formula & symmetry & system & method & remark & result & expt. \\
\hline
α-SnO & P4/nmm & sheet, 1 layer & PBE+D3 & - & electron affinity 2.27 eV & SnO (P4/nmm): electron affinity = 3.8 eV (printed film about 4 nm thick, UPS) \\
Li$_{2}$MgPb (0001) surface & P6$_{3}$/mmc & d$_{slab}$ = 17.3 Å & PBE & doubtful: the k-mesh, or the interpolation on it, may be too coarse & work function 2.83 eV & - \\
Zn$_{5}$S$_{2}$Se$_{2}$Te (100) surface & I$\bar{4}$m2 & d$_{slab}$ = 6.1 Å & PBE & - & mean distance to the nearest neighbour 2.398 Å; distance between the film's outermost nuclei 4.729 Å; shortest distance between two atoms 2.316 Å & - \\
cubic BAs & F-43m & - & LDA & - & calculated band gap 1.24 eV & band gap = 1.81 eV (cubic) \\